HSE predicts that a Ge–Ga defect pair (Ge_{Zr}–Ga_{Zr}) in baddeleyite (zirconium(IV) oxide) (remark: the host may rearrange around Ga_Zr–Ge_Zr(+2); shallow levels aren't counted) has a highest stable q of 2 e.
HSE predicts that a Si–Ga defect pair (Si_{C}–Ga_{Si}) in 4H-carborundum (remark: Ga_Si–Si_C(+5) can rearrange into a lower defect; Ga_Si–Si_C(+5) may not be converged; Ga_Si–Si_C can rearrange into a lower defect; shallow levels aren't counted) has a highest stable q of 5 e.
HSE gives a N–Ca defect pair (N_{O}–Ca_{Ga}) in monoclinic gallium sesquioxide (remark: shallow levels aren't counted) a highest stable q of 3 e and a most negative stable charge state of -2 e.
HSE predicts that a Sn–Ba defect pair (Sn_{Hf}–Ba_{Hf}) in baddeleyite-type hafnium(IV) oxide (remark: the host may rearrange around Ba_Hf–Sn_Hf(+1); a lower state of Ba_Hf–Sn_Hf(+1) may be missing; shallow levels aren't counted) has a highest stable q of 1 e.
HSE predicts that a vacancy (Vac_{Ge}) in germanium-I (remark: shallow levels aren't counted) has a highest stable q of 0 e and a most negative stable charge state of -4 e.
HSE predicts that Be on Al's site next to Zn on Al's site in wurtzite AlN (P63mc) (remark: shallow levels aren't counted) has a highest stable q of 1 e and a most negative stable charge state of -2 e.
HSE predicts that a Fe–C defect pair (Fe_{Ga}–C_{Ga}) in hexagonal gallium mononitride (remark: shallow levels aren't counted) has a highest stable q of 2 e and a most negative stable charge state of 0 e.
HSE gives an In–In defect pair (In_{Cd}–In_{Cd}) in zinc-blende cadmium(II) telluride (F-43m) (remark: shallow levels aren't counted) a highest stable q of 2 e and a most negative stable charge state of 0 e.